{"formula": "Zr3Si2 contact to Ge(111)", "xc": "r2SCAN with HSE06 band edges", "n-type Schottky barrier [eV]": 0.790, "p-type Schottky barrier [eV]": -0.138}
{"formula": "P-42_1m BaS3(100)/P6_3mc CdSe(10-10)", "xc": "r2SCAN+rVV10", "ideal work of separation [J/m2]": 0.868, "minimum distance across the interface d_min [Å]": 2.57, "interfacial dipole shift [eV]": -0.412}
{"formula": "ZrTe2/single-layer α-In2Se3 (octahedral In down) junction", "xc": "r2SCAN+rVV10 with HSE06 band edges", "remark": "this method failed a lab check: a barrier's change between two contacts, against spectra", "n-type Schottky barrier [eV]": -0.105, "p-type Schottky barrier [eV]": 1.64}
{"formula": "TiSi contact to AlGaAs2(110)", "xc": "r2SCAN", "interface energy [J/m2]": 1.15}
{"formula": "P4/nmm CaHBr(001)/Fm-3m K2Pt(111)", "xc": "r2SCAN+rVV10", "ideal work of separation [J/m2]": 0.179, "minimum distance across the interface d_min [Å]": 3.41, "interfacial dipole shift [eV]": 0.262}
{"formula": "F-43m AlAs(110) on Pca21 HfO2(110)", "xc": "r2SCAN+rVV10 with HSE06 band edges", "valence-band edge of AlAs above that of HfO2 [eV]": 3.28, "conduction-band edge of AlAs above that of HfO2 [eV]": -0.783}
{"formula": "GaSb/In0.625Al0.25Ga0.125As0.6875Sb0.3125 interface, (001) orientation, at the in-plane lattice constant of GaSb", "xc": "HSE06 + spin-orbit coupling", "conduction-band edge of In0.625Al0.25Ga0.125As0.6875Sb0.3125 above that of GaSb [eV]": -0.477, "valence-band edge of GaSb above that of In0.625Al0.25Ga0.125As0.6875Sb0.3125 [eV]": 0.412, "calculated bandgap of GaSb [eV]": 0.589, "calculated bandgap of In0.625Al0.25Ga0.125As0.6875Sb0.3125 [eV]": 0.525}
{"formula": "rock-salt LaN", "sg": "#225", "xc": "r2SCAN", "ρ [g/cm³]": 6.80, "formation energy with respect to competing phases [meV atom⁻¹]": 12, "cohesive energy of the solid [eV per atom]": 5.88, "lab value": "density = 6.73 g/cm³ (cubic, 298 K), cohesive energy = 289 kcal/mol (six-coordinate structure)"}
{"formula": "hexagonal Ni4SnAs3", "sg": "#187", "xc": "r2SCAN", "formation energy from the elements [eV per atom]": -0.3}
{"formula": "film of Fm-3m MgS(100) on I4/mmm Ba2ZrS4(001)", "xc": "r2SCAN+rVV10 with HSE06 band edges", "valence-band edge of MgS above that of Ba2ZrS4 [eV]": -0.229, "conduction-band edge of MgS above that of Ba2ZrS4 [eV]": 2.24}
{"formula": "Fd-3m ScNi2(100) on an I4/mmm Ba2ZrS4(001) substrate", "xc": "r2SCAN+rVV10 with HSE06 band edges", "remark": "this method failed a lab check: a barrier's change between two metals on one substrate", "n-type Schottky barrier [eV]": -0.840, "p-type Schottky barrier [eV]": 2.20}
{"formula": "P-3m1 Sm2O2Se(01-11)/F-43m GaAs(110)", "xc": "r2SCAN+rVV10", "ideal work of separation [J/m2]": 0.710, "minimum distance across the interface d_min [Å]": 2.00, "interfacial dipole shift [eV]": -1.16}
{"formula": "R-3m AgScO2(0001)/Ibam SiS2(100)", "xc": "r2SCAN+rVV10", "ideal work of separation [J/m2]": 0.518, "minimum distance across the interface d_min [Å]": 2.37, "interfacial dipole shift [eV]": 0.334}
{"formula": "Pm-3m K3OI(100)/Fd-3m Si(100), fit 4", "xc": "r2SCAN+rVV10", "minimum distance across the interface d_min [Å]": 1.59, "interfacial dipole shift [eV]": -2.84}
{"formula": "R-3c AlF3(10-11)/P4/mmm Ca3BN3(110)", "xc": "r2SCAN+rVV10", "ideal work of separation [J/m2]": 1.83, "minimum distance across the interface d_min [Å]": 1.84, "interfacial dipole shift [eV]": 5.05}
{"formula": "Zn8TeSe7", "sg": "P-4m2", "xc": "HSE06", "calculated band gap including spin-orbit coupling [eV]": 2.06}
{"formula": "Fm-3m LiBr(110) on P-6m2 InSe(0001)", "xc": "r2SCAN+rVV10", "ideal work of separation [J/m2]": 0.166, "minimum distance across the interface d_min [Å]": 3.53, "interfacial dipole shift [eV]": 0.154}
{"formula": "Im-3m Nb(100) on Pm-3m BaZrO3(100), fit 2", "xc": "r2SCAN+rVV10", "minimum distance across the interface d_min [Å]": 2.12, "interfacial dipole shift [eV]": 0.985}
{"formula": "P4_2/n Hf3Ge(100)/Pm-3m TbMg(100)", "xc": "r2SCAN+rVV10", "ideal work of separation [J/m2]": 2.86, "minimum distance across the interface d_min [Å]": 2.98, "work function of Hf3Ge minus that of TbMg [eV]": 0.709}
{"formula": "P-3m1 BaMg2Bi2(0001) on P-4m2 InGaAs2(100) [zincblende (110)]", "xc": "r2SCAN+rVV10 with HSE06 band edges", "valence-band edge of BaMg2Bi2 above that of InGaAs2 [eV]": 0.658, "conduction-band edge of BaMg2Bi2 above that of InGaAs2 [eV]": 0.669}
{"formula": "Fm-3m ZrO2(110) on R-3 MgTiO3(01-12), fit 2", "xc": "r2SCAN+rVV10 with HSE06 band edges", "valence-band edge of ZrO2 above that of MgTiO3 [eV]": 0.268, "conduction-band edge of ZrO2 above that of MgTiO3 [eV]": -0.00313}
{"formula": "film of F-43m AlP(100) on I4mm Pb2ZrTiO6(100) [perovskite (110)]", "xc": "r2SCAN+rVV10 with HSE06 band edges", "valence-band edge of AlP above that of Pb2ZrTiO6 [eV]": 1.27}
{"formula": "Lu3Si5 contact to Si(100)", "xc": "r2SCAN", "interface energy [J/m2]": 0.831}
{"formula": "I4_1md NbAs(101) on a R-3m RbSmS2(10-14) substrate, fit 3", "xc": "r2SCAN+rVV10 with HSE06 band edges", "remark": "this method failed a lab check: a barrier's change between two metals on one substrate; 4f levels left out", "n-type Schottky barrier [eV]": 0.551, "p-type Schottky barrier [eV]": 2.54}